Simulation summary

TaSi2P4 (R3m), (0001) surface by r2SCAN+D4 -> work function Φ 5.41 eV
BiNd2Te4(0 0 1) slab (Imma) by r2SCAN+rVV10 -> work function Φ 3.71 eV